{"compound": "Ir₂AuZn₃", "space_group": "P4/mmm, No. 123", "method": "WC", "density of electronic states g(E) within roughly 0.2 eV on either side of the Fermi level [states/eV per atom]": 0.298}
{"compound": "Y₅InAl₄(110) surface", "space_group": "P4/mmm, No. 123", "system": "7.6 Å thick film", "method": "LDA", "density of electronic states g(E) within roughly 0.2 eV on either side of the Fermi level [states/eV per atom]": 1.109}
{"compound": "BaMgAuAg", "space_group": "R3m, No. 160", "method": "r²SCAN-L", "density of electronic states g(E) within roughly 0.2 eV on either side of the Fermi level [states/eV per atom]": 0.521, "Fermi velocity averaged over the Fermi surface [10⁵ m/s]": 5.953}
{"compound": "LaPd₂GaGe(100) surface", "space_group": "P4/nmm, No. 129", "system": "8.6 Å thick film", "method": "PBEsol", "density of electronic states g(E) within roughly 0.2 eV on either side of the Fermi level [states/eV per atom]": 0.583}
{"compound": "Pt3AuZn4", "space_group": "P4/mmm", "system": "(110) surface, 4.0 Å film", "method": "r2SCAN", "density of electronic states g(E) within roughly 0.2 eV on either side of the Fermi level [states/eV per atom]": 0.379}
{"compound": "ScPt2In", "system": "(110) film, about 9 Å thick, with Al for the outermost In", "method": "r2SCAN", "density of electronic states g(E) within roughly 0.2 eV on either side of the Fermi level [states/eV per atom]": 0.441}
{"compound": "ScHf₄N₄", "space_group": "I4/m, No. 87", "method": "HSE06", "density of electronic states g(E) within roughly 0.2 eV on either side of the Fermi level [states/eV per atom]": 0.277}
{"compound": "MgTm", "space_group": "Pm-3m", "method": "r2SCAN", "density of electronic states g(E) within roughly 0.2 eV on either side of the Fermi level [states/eV per atom]": 4.049, "Fermi velocity averaged over the Fermi surface [10⁵ m/s]": 0.998, "spin polarization ratio near the Fermi energy [%]": -79.53, "largest local spin magnetic moment μ_spin [Bohr magnetons]": 1.479}
{"compound": "ZrPd₅In₄", "space_group": "P4/mmm, No. 123", "method": "MS-B86bl", "density of electronic states g(E) within roughly 0.2 eV on either side of the Fermi level [states/eV per atom]": 0.385}
{"compound": "YAuSi(101̄0) surface", "space_group": "P6̄2m, No. 189", "system": "6.0 Å thick film", "method": "r2SCAN", "density of electronic states g(E) within roughly 0.2 eV on either side of the Fermi level [states/eV per atom]": 0.484}
{"compound": "Fe5Ir", "space_group": "Cmmm", "method": "v2-sregTM", "density of electronic states g(E) within roughly 0.2 eV on either side of the Fermi level [states/eV per atom]": 0.637, "spin polarization ratio near the Fermi energy [%]": 20.48, "largest local spin magnetic moment μ_spin [Bohr magnetons]": 2.690}
{"compound": "TiW₂Mn(110) surface", "space_group": "F4̄3m, No. 216", "system": "4.3 Å thick film", "method": "r2SCAN", "density of electronic states g(E) within roughly 0.2 eV on either side of the Fermi level [states/eV per atom]": 0.919}